First-principles data

* NaH (space group Fm-3m), (110) surface, 6.8 Å film: PBE0@PBE valence band maximum below the vacuum level 5.37 eV
* wurtzite BN, (11-20) surface plane, 10.2 Å thin film: HSE06@PBE valence band maximum below the vacuum level 7.60 eV
* InAlN<sub>2</sub> (space group Pna2<sub>1</sub>), (100) surface plane, 14.4 Å thin film: PBE valence band maximum below the vacuum level 5.24 eV
* GeS, antimony substitutional on sulfur (SbS) in a sheet, x_Sb = 6.25%: HSE06 (remark: doubtful: the k-mesh, or the interpolation on it, may be too coarse) valence band maximum below the vacuum level 5.12 eV
* Sn<sub>2</sub>Ge<sub>2</sub>SSe<sub>3</sub> (space group Pm), sheet, thickness 1 layer: LDA (remark: doubtful) valence band maximum below the vacuum level 5.01 eV
* InGaP<sub>2</sub> (space group P3m1), (11-20) surface plane, 8.0 Å thin film: HSE06@PBE valence band maximum below the vacuum level 5.82 eV
* In<sub>4</sub>NP<sub>3</sub> (space group R3m), (11-20) surface plane, 10.2 Å thin film: PBEsol valence band maximum below the vacuum level 5.06 eV
* Ga<sub>2</sub>TeSe (space group R3m), sheet, thickness of 2 layers: HSE06@PBE (remark: doubtful) valence band maximum below the vacuum level 5.85 eV
* In<sub>2</sub>GaAl<sub>2</sub>Sb<sub>5</sub> (space group Imm2), (100) surface plane, 9.1 Å thin film: LDA valence band maximum below the vacuum level 4.88 eV
* HgZnSe<sub>2</sub> (space group P6<sub>3</sub>mc), (10-10) surface plane, 7.2 Å thin film: PBEsol valence band maximum below the vacuum level 5.35 eV
* ZrHfO<sub>4</sub> (space group P2<sub>1</sub>/m), (010) surface plane, 6.9 Å thin film: PBEsol valence band maximum below the vacuum level 6.87 eV
* orthorhombic CaZrO<sub>3</sub> (space group Pnma), (100) surface plane, 8.7 Å thin film: PBE valence band maximum below the vacuum level 6.01 eV
* TiSnS<sub>4</sub>, sheet: LAK valence band maximum below the vacuum level 6.92 eV
* wolframite-type ScTaO4 (space group P2/c), (001) surface, 5.1 Å film: HSE03 valence band maximum below the vacuum level 7.69 eV
* wurtzite GaAs (space group P6<sub>3</sub>mc), (10-10) surface plane, 13.8 Å thin film: PBEsol valence band maximum below the vacuum level 4.90 eV; vs lab value: GaAs (F-43m): ionisation energy 5.5 eV (sum of gap and electron affinity)
* SnO<sub>2</sub> (space group P3<sub>1</sub>21), (0001) surface plane, 6.3 Å thin film: HSE06+D3(BJ) valence band maximum below the vacuum level 9.06 eV; vs lab value: SnO2 (P42/mnm): ionisation energy 7.9 eV (valence band maximum relative to vacuum)
* Ga2NP (space group P3m1), (11-20) surface, 5.3 Å film: PBEsol valence band maximum below the vacuum level 5.42 eV
* CuPt-ordered Ga<sub>2</sub>PAs, (11-20) surface plane, 8.0 Å thin film: LDA valence band maximum below the vacuum level 5.24 eV
* B<sub>2</sub>AsSb (space group R3m), (11-20) surface plane, 7.1 Å thin film: rSCAN valence band maximum below the vacuum level 5.20 eV
* YbH2 (space group Pnma), (110) surface, 4.4 Å film: r2SCAN (remark: 4f levels left out) valence band maximum below the vacuum level 4.63 eV
* HfO<sub>2</sub> (space group P4<sub>2</sub>/nmc), (100) surface plane, 8.8 Å thin film: PBE0@PBE valence band maximum below the vacuum level 6.59 eV
* β-GaTe, sheet, thickness of 2 layers: PBE+D3+SOC valence band maximum below the vacuum level 4.77 eV; vs lab value: GaTe (C2/m): ionisation energy 4.95 eV
* WSBr (space group F-43m), (001) surface plane, 15.1 Å thin film: LDA valence band maximum below the vacuum level 4.85 eV
* Cd2MgS3 (space group P3m1), (11-20) surface, 6.1 Å film: HSE06@PBE valence band maximum below the vacuum level 6.67 eV